DFT results

reaction Mo(N(CH3)2)* + H* → Mo* + HN(CH3)2* on Mo(321) by optB88-vdW//rev-vdW-DF2 (remark: the same calculation in rev-vdW-DF2 missed its lab check; the saddle is only one stage's, and another may be higher; the barrier may be too low, as DFT didn't follow the whole path; DFT didn't follow the whole path) → activation barrier from the separately adsorbed reactants 1.49 eV
surface reaction CCHCHCHC* + O* ⟶ CCHCCHC* + OH* on the Ru(0001) slab by optB88-vdW//rev-vdW-DF2 (remark: the same calculation in rev-vdW-DF2 missed its lab check; the barrier may be too low, as DFT didn't follow the whole path) → activation barrier from the separately adsorbed reactants 2.54 eV